Computed values

o-Hf$_{0.5}$Zr$_{0.5}$O$_2$(100) on a-SiO$_2$, O vacancy (charge +2; 0.6 Å into the amorphous SiO2 from the interface; nearest its centre are O at 1.5 Å, O at 2.0 Å and Si at 2.2 Å) in a stack; PBEsol on HSE06 geometries (remark: atoms' shifts narrowly missed their lab check; one small model of the interface; the alloy is an ordered stand-in; includes a wider rearrangement of the stack; atoms move off their sites); change in initial-state O 1s binding energy caused by the defect at one atom 1.5 Å from its centre 0.31 eV; change in initial-state O 1s binding energy caused by the defect at one atom 2.0 Å from its centre -0.92 eV; change in initial-state Si 2p binding energy caused by the defect at one atom 2.2 Å from its centre 0.38 eV; change in initial-state Hf 4f binding energy caused by the defect at one atom 2.3 Å from its centre 0.03 eV; change in initial-state O 1s binding energy caused by the defect at one atom 2.3 Å from its centre 1.16 eV; change in initial-state O 1s binding energy caused by the defect at one atom 2.6 Å from its centre 0.55 eV